Q: What does transition-state theory with Eckart tunneling on PW6B95-D3(BJ)//ωB97X-D3(BJ) give for NiHCl + SiH4 → NiH2 + SiH3Cl (gas-phase ligand exchange) (remark: not checked against measurements)?
A: The log10 of the high-pressure-limit rate constant (cm³ molecule⁻¹ s⁻¹) at 100 °C is -18.9, the log10 of the high-pressure-limit rate constant (cm³ molecule⁻¹ s⁻¹) at 200 °C is -17.5, the log10 of the high-pressure-limit rate constant (cm³ molecule⁻¹ s⁻¹) at 300 °C is -16.5 and the log10 of the high-pressure-limit rate constant (cm³ molecule⁻¹ s⁻¹) at 400 °C is -15.8.

Task: estimate the r2SCAN ΔSCF result for a Ga atom (with a share of the trapped electrons; neighbours O at 1.86, 1.90 and 1.98 Å; nearest metal Ga at 2.43 Å; 1.47 Å from the defect) at an O vacancy (charge 0; the missing O was bonded to 2 Ga and 1 Zn; nearest metals Ga at 1.5 Å, Ga at 1.6 Å, Zn at 2.4 Å, Ga at 3.3 Å and Zn at 3.5 Å) in amorphous oxide with a metal composition of In:Ga:Zn = 1:3:6 (remark: not checked against measurements; a learned potential made the glass).
Answer: Ga 2p core-level binding energy shift relative to the Ga average in the defect-free film -0.07 eV

Q: What does harmonic transition-state theory on RPBE//rev-vdW-DF2 give for the decomposition of SiH3CH3* to SiH2CH3* + H* over Ni/Si-terminated NiSi(111) in the presence of coadsorbed CO (8.6 nm⁻²) (A = 1.16 nm²) (remark: the surface itself rearranges)?
A: The base-10 logarithm of the reaction probability per incident gas molecule at 300 °C, if not blocked by the layer is -19.7.

Q: What does rev-vdW-DF2 give for the surface reaction HCOOH_ads → HCO_ads + OH_ads on Rh(211) with a Cl precoverage of 5.6 × 10¹⁴ atoms/cm² (A = 1.07 nm²) (remark: this method missed its lab check on clean surfaces' barriers; the barrier may be too high, as the path starts above the reactants' lowest state; the layer rearranges into a higher form than its reference, and a lower one may exist)?
A: The forward activation barrier from the adsorbed reactant is 1.00 eV, the Ea,rev (from separately adsorbed products) is 0.68 eV, the transition-state energy referenced to the vapour-phase reactant is 0.44 eV and the transition-state destabilization relative to the clean surface, both energies referenced to the gas (positive = less stable) is 0.79 eV.

Q: What does r2SCAN give for an O atom (bonded to 2 Ga and 1 Zn; 3.45 Å from the defect) at interstitial H (charge +1; as a hydroxyl; nearest metals Ga at 2.3 Å, Zn at 2.5 Å, Zn at 2.5 Å, Ga at 2.9 Å and Ga at 3.1 Å) in amorphous Ga-Zn oxide (Ga:Zn = 2:1) (remark: such values missed their lab check; a learned potential made the glass)?
A: The ¹⁷O NMR quadrupolar coupling parameter C_Q is 5.31 MHz and the quadrupolar asymmetry is 0.29.

Q: What does r2SCAN molecular dynamics give for a primary Mo recoil in MoS2 (2H polytype, 6-fold S-coordinated, 150-atom supercell at 0 K, r2SCAN+rVV10 lattice constants, recoil along [0.69 0.31 -1 -0.51], 31° from the nearest bond direction, impact parameter 1.2 Å to the S atom 2.1 Å ahead, single trajectory at a 22.6 eV recoil)?
A: The E_pot(t = 6.38 fs) − E_pot(perfect crystal) is 2.36 eV, the E_pot(t = 9.98 fs) − E_pot(perfect crystal) is 5.15 eV, the E_pot(t = 13.95 fs) − E_pot(perfect crystal) is 7.62 eV, the E_pot(t = 20.81 fs) − E_pot(perfect crystal) is 7.75 eV, the E_pot(t = 30.35 fs) − E_pot(perfect crystal) is 8.50 eV and the E_pot(t = 46.3 fs) − E_pot(perfect crystal) is 13.02 eV.

Q: What does HSE06 give for Mg on Si's site next to P on C's site in 4H-SiC (space group P63mc) (4H polytype, charge +2, spin 3/2, on the quasi-cubic site of C and the quasi-cubic site of Si, about C3v symmetry, nucleus: Si with 4 C at 1.85 to 1.93 Å, 1.89 Å from the atom with the most spin, mean of 3 alike) (remark: the isotropic part lacks core polarization)?
A: The ²⁹Si principal hyperfine coupling constant (smallest in magnitude) is 7.00 MHz, the ²⁹Si A-tensor principal component of second-largest magnitude is 9.41 MHz and the ²⁹Si principal hyperfine coupling constant of largest magnitude is 9.50 MHz.

Q: What does r2SCAN + Landauer transport give for Ni at the fcc Cu Σ13(431)[-111] STGB (on Cu sites, solute coverage 1.02 atoms/nm²) (remark: this method missed its lab check on pure metals' clean boundaries; the solute hardly binds there; the solute's site lies off the boundary plane; may not be converged)?
A: The change in specific resistance relative to the clean grain boundary is 0.010 fΩ m², the Sharvin-corrected specific resistance is 0.152 fΩ m², the mean probability of electron backscattering at the interface is 14.9 % and the ballistic Landauer conductance per unit area is 0.9836 ×10¹⁵ S/m².

Q: What does r2SCAN with half a core hole give for an O atom (neighbours Ga at 1.84 Å (which has 4 O), Ga at 1.97 Å (4 O), In at 2.20 Å (5 O), In at 2.29 Å (6 O)) in amorphous oxide with a metal composition of In:Ga:Zn = 2:3:1 (pristine structure from quench run 6, 1 eV line broadening, absolute energy scale set by the measured peak of ZnO) (remark: not checked against measurements; a learned potential made the glass)?
A: The X-ray absorption cross-section σ at O K-edge peak 1 of 3 is 1.06 Mb, the O K-edge absorption cross section at the 2nd of 3 peaks is 1.59 Mb and the σ_peak (O K-edge XAS, peak 3 of 3) is 0.52 Mb.

Task: estimate the rev-vdW-DF2//r2SCAN+rVV10 result for the reaction CBr4(g) → CBr3* + Br* (dissociative adsorption; CBr3 goes to the In atom and Br to the As atom) at two bonded surface atoms (bare In and bare As) on clean InAs(110) (1.57 nm² cell) (remark: not checked against measurements).
Answer: adsorption energy of the reactant before it reacts (negative values mean binding) -0.61 eV and reaction energy ΔE, separated reactants → product, at the most favorable site found -2.13 eV

Q: What does ωB97X-D3(BJ) give for the product complex of the gas-phase ligand exchange Zr(CH3)2F2 + Al(CH3)3 → Zr(CH3)3F + Al(CH3)2F (singlet)?
A: The Zr-F bond length (bond that breaks during the reaction) is 2.17 Å, the MBO(Zr–F) for the bond broken during the reaction is 0.36, the Al-C bond length (bond that breaks during the reaction) is 4.48 Å, the MBO(Al–C) for the bond broken during the reaction is 0.00, the r(Zr–C) for the bond made in the reaction is 2.20 Å and the Mayer bond order (MBO) of the Zr–C bond created during the reaction is 1.08.

Task: estimate the r2SCAN on r2SCAN+rVV10 geometries result for a free-standing (110) film of 6 cation layers cut from tetragonal (P42/nmc) Hf0.5Zr0.5O2 (indexed on a 3.6 × 3.6 × 5.2 Å cell, Hf and Zr in alternate planes, with 3 H2O taken up on each face per 26 Å² cell) (remark: the same calculation in r2SCAN+rVV10 missed its lab check; the bare film is only metastable).
Answer: energy of adsorption on the initially bare film, per H2O (negative when energetically favoured) -1.373 eV

Task: estimate the ωB97X-D3(BJ) result for gaseous NbCl4(OSiMe3) (name: tetrachloro(trimethylsiloxo)niobium).
Answer: zero-point vibrational energy (ZPVE) 3.314 eV

Q: What does rev-vdW-DF2//r2SCAN+rVV10 give for the reaction Si3H8(g) → SiH(SiH3)2* + H* (dissociative adsorption) at two neighbouring rebonded atoms at a step's foot (bare Si and bare Si) on clean Si(001)-2x1, rebonded SB-stepped (surface supercell of 4.73 nm²) (remark: r2SCAN+rVV10 missed its lab check on barriers; a structure isn't fully relaxed; its electronic state is in doubt; other bonds change too; the steps were kept buckled, though a level form with spins is lower in some methods)?
A: The reverse activation barrier, largest minimum-to-saddle rise is 1.91 eV.

Task: estimate the PBEsol ΔSCF on HSE06 geometries result for a Hf atom (bonded to 1 H at 1.84 Å and 5 O at 1.92 to 2.30 Å; bonded to the added H; 2.0 Å into the amorphous HfO2 from the SiO2/HfO2 interface nearest the channel's lower face) at interstitial H (charge -1; 0.3 Å into the amorphous HfO2 from the SiO2/HfO2 interface nearest the channel's lower face) in a stack of HfO2/SiO2/Si(110) (remark: atoms' shifts narrowly missed their lab check; one small model of the interface; without the defect, a final state kept from drawing electrons into an empty level; a final state kept from drawing electrons into an empty level; the frozen core made Hf's shifts 21% too large in test molecules).
Answer: ΔEB(Hf 4f) relative to the same atom in the defect-free system -0.90 eV, contribution of initial-state effects to the hafnium 4f XPS shift compared with the same atom without the defect -0.83 eV and final-state term of ΔEB(Hf 4f) relative to the same atom in the defect-free model -0.07 eV

Task: estimate the rev-vdW-DF2 result for an ordered monolayer of the alcohol C12H26O (R-OH → RO* + ½ H2, R = dodecyl) on pristine (110) face of NiAl (3.46 molecules/nm², 2 per cell) (remark: not checked against measurements).
Answer: grafting energy per molecule from the vapour onto the ungrafted surface (favourable when negative) -1.81 eV, reaction energy per unit area relative to the uncoated surface and gas-phase molecules (negative = favorable) -6.3 eV/nm² and φ (uncoated substrate) 4.89 eV

Task: estimate the r2SCAN ΔSCF on r2SCAN+rVV10 geometries result for a Si atom (bonded to N and 3 C) of intact adsorbed SiMe3(NMe2) on uncovered (111) face of palladium (surface coverage 0.95 nm⁻²) (remark: not checked against measurements).
Answer: core-level Si 2p3/2 binding-energy shift (relative to Si bonded to N and 3 C in gaseous SiMe3(NMe2), after adding the adsorbate-free surface's work function) 0.09 eV, initial-state part of the Si 2p3/2 shift (relative to Si bonded to N and 3 C in gaseous SiMe3(NMe2), after adding the adsorbate-free surface's work function) 1.89 eV and final-state (screening) part of the Si 2p3/2 shift (relative to Si bonded to N and 3 C in gaseous SiMe3(NMe2), after adding the adsorbate-free surface's work function) -1.80 eV

Task: estimate the r2SCAN+rVV10//rev-vdW-DF2 result for the reaction MoH2(cyclo[CCHCHCHCH])(Cp)* → MoH2(Cp)* + cyclo[CCHCHCHCH]* on Mo/N-terminated β-Mo2N(001) (remark: the same calculation in rev-vdW-DF2 missed its lab check; an adsorbate's ring lies on the surface, and has nearly left its metal).
Answer: forward activation barrier from the adsorbed reactant 0.21 eV

Task: estimate the r2SCAN+rVV10 result for acetic acid adsorbed on a free monolayer of MoSe2 (molecularly adsorbed at 0.66 per nm²).
Answer: deformation energy of the surface 0.00 eV, adsorbate deformation energy 0.00 eV, ΔE_int of the deformed adsorbate and slab -0.31 eV and non-local van der Waals contribution to the adsorption energy -0.21 eV

Task: estimate the r2SCAN result for Cu substituting for Ti at the Σ3 (112)[1-10] symmetric tilt grain boundary in rock-salt TiN (Ti substitutional site, 1.0 Å off the boundary plane, 1 solute/0.88 nm²) (remark: not checked against measurements).
Answer: E_seg relative to a substitutional site in bulk TiN (negative if bound) -0.73 eV

Task: estimate the PBEsol + Landauer transport result for the fcc Ir Σ3(111)[1-10] symmetric tilt GB (coherent twin) with Ru solute (on Ir sites, solute coverage 5.21 atoms/nm²) (remark: the same calculation in r2SCAN missed its lab check on pure metals' clean boundaries; the solute hardly binds there; the solute's site lies off the boundary plane; may not be converged).
Answer: change in specific resistance relative to the clean grain boundary 0.036 fΩ m², Sharvin-corrected specific resistance 0.132 fΩ m², mean probability of electron backscattering at the interface 20.2 % and ballistic Landauer conductance per unit area 1.528 ×10¹⁵ S/m²

Q: What does PBEsol on HSE06 geometries give for the point defect Hg(Si) in α-quartz SiO2 (space group P3221) (charge -1, spin 1/2, about C2 symmetry, nucleus: O with 1 Si at 1.59 Å and 1 Hg at 1.98 Å, 1.98 Å from the atom with the most spin, mean of 2 alike)?
A: The a_iso(¹⁷O) is -7.86 MHz, the anisotropic ¹⁷O hyperfine coupling constant b (A∥ = a + 2b) is -20.0 MHz, the ¹⁷O quadrupolar coupling constant CQ is -6.22 MHz and the integrated spin magnetization in the atom's Voronoi volume is 0.122 electrons.

Task: estimate the r2SCAN result for Ru on Ga's site in CuAu-I ordered InGaAs2 (space group P-4m2) (net spin 0 μB at charge +1 and 1 μB at charge 0) (remark: one charge would lose its carrier to a band; this method missed its lab check).
Answer: donor level (1+/0) above Ev 0.37 eV and donor ionization energy (1+/0) -0.07 eV

Task: estimate the r2SCAN result for Re on In's site in InAlP2 (space group P-4m2).
Answer: nearest-neighbor Re-P distance (charge state +2) 2.32 Å, displacement of Re from the lattice site in charge state +2 0.02 Å, nearest-neighbor Re-P distance (charge state +1) 2.33 Å, displacement of Re from the lattice site in charge state +1 0.01 Å, nearest-neighbor Re-P distance (charge state 0) 2.33 Å and displacement of Re from the lattice site in charge state 0 0.01 Å